First-principles data

Formula & Symmetry & System & Functional & Remark & Result \\
\hline
anatase titania & - & Mg substituting for Ti complexed with an O vacancy & HSE06 & Mg_Ti–v_O(+2) is lower with its parts further apart; the host may rearrange around Mg_Ti–v_O(+2); the host may rearrange around Mg_Ti(+2) & pairing energy (Fermi level at the host's own trapped hole's level, positive if bound) -0.15 eV \\
Ge$_2$ON$_2$ & Cmc2$_1$, #36 & S substituting for N, in equilibrium with the host's decomposition products & r2SCAN with HSE06 band edges & - & formation energy for E$_F$ in the middle of the band gap 1.38 eV \\
InSiTe$_3$ & C2/m, #12 & N substituting for Te, crystallographic position 8j, x/a = 0.24, y/b = 0.17, z/c = 0.74 & HSE06 & - & (+/−) defect level above the top of the valence band 0.79 eV; (+/−) defect level below the bottom of the conduction band 0.30 eV \\
Zn$_2$Ge$_3$O$_8$ & C2/m, #12 & neutral Ge vacancy, 2a site (0, 0, 0), Ge-rich conditions & r²SCAN & - & total magnetic moment change ΔM 0.0 μ_B \\
Ba$_2$Ho(BO$_3$)$_2$Cl & P2$_1$/m, #11 & Cl vacancy, at the chemical potential limit most favorable to the defect & r2SCAN with HSE06 band edges & - & formation energy E$_f$ of the defect with charge +1 for a Fermi level at the top of the valence band -2.94 eV; formation energy E$_f$ of the defect with charge 0 for a Fermi level at the top of the valence band 1.13 eV; formation energy E$_f$ of the defect with charge -1 for a Fermi level at the top of the valence band 6.10 eV \\
Fe$_2$Co$_2$Ge(0001) surface & R$\bar{3}$m, #166 & terminated by half a plane of Ge, with Co beneath & r²SCAN & - & E$_{vac}$ − E$_F$ 4.7 eV \\
FeSi0.233Rh0.767 & Pm-3m & random alloy & r²SCAN & The cell didn't keep the structure that is given, since its atoms moved up to 1.5 Å from their sites and it was strained by 24%, so its values are those of a distorted form & average Fe–Si bond length 2.78 Å; average Fe–Rh bond length 2.78 Å \\
LiGeBO$_4$ & I$\bar{4}$, #82 & Mn substituting for Li & DD-RSH-CAM & - & (4+/2+) defect level above the top of the valence band 0.03 eV; (4+/2+) defect level below the bottom of the conduction band 9.24 eV; (2+/+) defect level above the top of the valence band 1.80 eV; (2+/+) defect level below the bottom of the conduction band 7.46 eV; (+/−) defect level above the top of the valence band 7.10 eV; (+/−) defect level below the bottom of the conduction band 2.17 eV \\
sillenite-type bismuth silicon oxide(100) surface & - & terminated by 2 O, with Bi$_2$O$_2$ beneath, from the bulk band edges & HSE06 & - & VBM depth below vacuum 6.4 eV \\
MgB7 & Imma & neutral Mg vacancy, site 4e at 0 0.25 0.63, Mg-rich & r²SCAN & - & total magnetic moment change ΔM 0.0 μ_B \\
Sb2AsSe2 & C2/m & - & HSE06 & - & theoretical 1L band gap 1.22 eV \\
alpha-bismuth triselenide & - & Zr substituting for Bi & DD-RSH-CAM & further charges may be stable & (+/0) defect level above the top of the valence band 0.69 eV; (+/0) defect level below the bottom of the conduction band 0.00 eV \\
Cu2ZnSnSe3S & P1 & Al on Zn's site, in the growth that favours it most & r2SCAN with HSE06 band edges & - & formation energy E$_f$ of the defect with charge +1 for a Fermi level at the top of the valence band 0.06 eV; formation energy E$_f$ of the defect with charge 0 for a Fermi level at the top of the valence band 0.96 eV; formation energy E$_f$ of the defect with charge -1 for a Fermi level at the top of the valence band 2.51 eV \\
Ag$_3$Rh(PO$_4$)$_2$(110) surface & C2/m, #12 & terminated by AgO (out of AgPO), with P (out of AgPO) and 2 O beneath, from the bulk band edges & HSE06 & - & E$_{vac}$ − E$_{CBM}$ 4.0 eV \\
2H-aluminum nitride & - & Hf substituting for Al complexed with O substituting for N & HSE06 & - & pairing energy (Fermi energy at the valence band edge, positive if bound) -0.62 eV; pairing energy (Fermi energy at mid-gap, positive if bound) -0.62 eV; pairing energy (Fermi energy at the conduction band edge, positive if bound) 1.73 eV; pairing energy (neutral defects, positive if bound) 1.43 eV \\
SnO (stannous oxide) & Pmn2$_1$, #31 & H interstitial defect & r2SCAN+rVV10 with HSE06 band edges & - & ZPL position for hole capture by a center of charge -1 1.07 eV; lattice relaxation energy for hole capture by the -1 charge state 0.47 eV; mean phonon energy of the q → q + 1 hole-capture transition with q = -1 39 meV; lower bound to the Huang-Rhys S factor for hole capture at a centre in charge state -1 12.0; classical activation energy for non-radiative capture of a hole by the defect with charge -1 0.19 eV; peak photon energy emitted if hole capture by the -1 charge state is radiative 0.60 eV \\